First-principles data

1. Cs2 Ge2 Te5 in P2_13: HSE06 calculated minimum direct band gap 1.48 eV
2. Er1 Ni1 Si2 Zn1 (151) surface in Cmmm, without spin polarization: r2SCAN E_vac − EF 4.0 eV
3. O1 S3 Si2 in C2: r2SCAN+D4 modulus of rigidity (G) 27 GPa, elastic modulus 64 GPa
4. LiAg4 in I4/mmm: r2SCAN average volume per atom 17 Å^3/atom
5. B7 Be1 Ca2 Re8 in Cm: r2SCAN signed distance to the hull of all other phases (positive above) 48 meV/atom, DOS at EF 0.37 per eV per atom
6. Cl2 Cs2 F2 Ge1 in Pnma: r2SCAN+rVV10 formation energy from the elements -2.3 eV atom⁻¹
7. As4 Cu1 Sc1 Si2 (001) surface in I-4: r2SCAN (remark: may be polar) E_surf 0.8 J/m^2
8. Al1 C2 N1 Si2 in R3m: r2SCAN crystallographic density Dx 3.23 g/cc, signed distance to the hull of all other phases (positive above) 35 meV/atom, cohesive energy (E_coh) 6.20 eV atom⁻¹